DFT-PBEsol gives ZrSc2Cd (#123) (remark: doubtful) an average vF of 2.319 10⁵ m/s. HSE06+D3(BJ) gives C8H7AsO2 (#4) a theoretical band gap of 3.54 eV.